DFT results

[PET-MAD-S 1.6+D3(BJ) (machine-learned potential)] FInSe in C2/m: shear modulus (Hill average) = 12.31 GPa, Young's modulus (Hill average) = 32.25 GPa, Poisson's ratio (Hill average) = 0.310